According to TASK on r2SCAN geometries, α-Ga2O3 (R-3c) with Nb on 6.25% of the Ga sites (2.6×10²¹ cm⁻³) (periodic array of neutral dopants, at the undoped r2SCAN lattice, no spin-orbit coupling) (remark: not checked against measurements; other states lie between the host-like edges) has a theoretical gap between the doped cell's filled and empty bands (at the sampled k-points) of 0.296 eV.

According to r²SCAN, cubic BN (F-43m) containing 2.7×10²¹ cm⁻³ substitutional C on B sites (3.12% site fraction) (periodic array of neutral dopants, at the undoped r2SCAN lattice, site symmetry 3m, no spin-orbit coupling) (remark: not checked against measurements; other states lie between the host-like edges) has a theoretical gap between the doped cell's filled and empty bands (at the sampled k-points) of 1.001 eV.

At the TASK on r2SCAN geometries level, InGaZnO₄:Te (R3m, 11.1% substitution on the Ga site, [Te] = 1.4×10²¹ cm⁻³) (crystal with Ga and Zn in separate layers, periodic array of neutral dopants, at the undoped r2SCAN lattice, site symmetry m, no spin-orbit coupling) (remark: not checked against measurements; another form is close in energy, and other methods may prefer it) shows a theoretical gap between the doped cell's filled and empty bands (at the sampled k-points) of 1.147 eV.

At the LAK on r2SCAN geometries level, W-doped MgZnO₂ (Pmc2₁), 6.25% W_Mg, 1.3×10²¹ cm⁻³ (ordered alloy, periodic array of neutral dopants, at the undoped r2SCAN lattice, site symmetry m, no spin-orbit coupling) (remark: not checked against measurements; another form is close in energy, and other methods may prefer it) shows a theoretical gap between the doped cell's filled and empty bands (at the sampled k-points) of 0.578 eV.

At the TASK on r2SCAN+rVV10 geometries level, Mo-doped 2H-WS₂ (P63/mmc) with 4.17% of W sites substituted (7.7×10²⁰ cm⁻³) (bulk layered crystal, periodic array of neutral dopants, at the undoped r2SCAN+rVV10 lattice, no spin-orbit coupling) (remark: not checked against measurements; other states lie between the host-like edges) shows a theoretical gap between the doped cell's filled and empty bands (at the sampled k-points) of 1.297 eV.

At the TASK on r2SCAN geometries level, B-substituted In₂O₃ (Ia-3, 3.12% of In atoms replaced, dopant density 9.5×10²⁰ cm⁻³) (periodic array of neutral dopants, site beside 6 O, at the undoped r2SCAN lattice, site symmetry 1, no spin-orbit coupling) (remark: not checked against measurements; another form is close in energy, and other methods may prefer it; other states lie between the host-like edges) shows a theoretical gap between the doped cell's filled and empty bands (at the sampled k-points) of 2.300 eV.

According to TASK on r2SCAN+rVV10 geometries, 2H-WS2 (P63/mmc) with Ru on 4.17% of the W sites (7.7×10²⁰ cm⁻³) (bulk layered crystal, periodic array of neutral dopants, at the undoped r2SCAN+rVV10 lattice, site symmetry mm2, no spin-orbit coupling) (remark: not checked against measurements; another form is close in energy, and other methods may prefer it) has a theoretical gap between the doped cell's filled and empty bands (at the sampled k-points) of 0.527 eV.

According to LAK on r2SCAN geometries, rutile GeO2 (P42/mnm) with Mo on 2.08% of the Ge sites (7.5×10²⁰ cm⁻³) (periodic array of neutral dopants, at the undoped r2SCAN lattice, no spin-orbit coupling) (remark: not checked against measurements; other states lie between the host-like edges) has a theoretical gap between the doped cell's filled and empty bands (at the sampled k-points) of 0.895 eV.

According to LAK on r2SCAN geometries, SiGe (F-43m) with S replacing 1.56% of the Ge atoms (3.7×10²⁰ cm⁻³) (ordered alloy, periodic array of neutral dopants, at the undoped r2SCAN lattice, site symmetry -43m, no spin-orbit coupling) (remark: not checked against measurements; another form is close in energy, and other methods may prefer it; its carriers are neither clearly free nor bound) has a theoretical gap between the doped cell's filled and empty bands (at the sampled k-points) of 0.071 eV.

According to LAK on r2SCAN geometries, 4H-SiC (P63mc) at a substitutional Se doping level of 7.6×10²⁰/cm³ (1.56% of C lattice sites) (periodic array of neutral dopants, site beside 4 Si (hexagonal), at the undoped r2SCAN lattice, site symmetry m, no spin-orbit coupling) (remark: not checked against measurements; another form is close in energy, and other methods may prefer it; other states lie between the host-like edges) has a theoretical gap between the doped cell's filled and empty bands (at the sampled k-points) of 0.567 eV.